Crystal	Symmetry	System	Method	Remark	Substitution energy E_sub [eV]
SrBiO3	C2/c, monoclinic	Te incorporated on the Bi sublattice (site 2 of 2), 1 in 8	HSE06	doubtful: it includes the strain energy of another functional's geometry	-1.01
YbRh6P4	P3, trigonal	Se incorporated on the P sublattice (9-fold site), 1 in 12	r2SCAN	-	2.12
Sr2ScSbO6	C2/m, monoclinic	Bi incorporated on the Sb sublattice, 1 in 4	r2SCAN	doubtful	3.07
Pt2PdAl	Fmmm, orthorhombic	Sn incorporated on the Al sublattice, 1 in 8	r²SCAN-L	doubtful: it includes the strain energy of another functional's geometry	1.22
AgCd2InS4	Cm	Br substituting for S (next to 1 Ag, 1 Cd and 2 In), 1 in 16	HSE06	-	1.04
W3MoSe6Te2	Cm, monoclinic	Cl incorporated on the Te sublattice, 1 in 4	r²SCAN+rVV10	-	-0.23
Au13Cu3	Amm2, orthorhombic	Hg incorporated on the Au sublattice (site 4 of 7), 1 in 26	MACE-MPA-0 (machine-learned potential)	-	0.24
Y2Pd5Ag	I4/mmm, tetragonal	Cu incorporated on the Ag sublattice, 1 in 4	PBEsol	-	0.16